Calculations on the reaction SnCl4(OH2)(g) → SnCl3(OH2)(g) + Cl(g) with PBE0-D3(BJ)//ωB97X-D3(BJ) (remark: not checked against measurements) yield a bond dissociation energy at 0 K of 3.37 eV.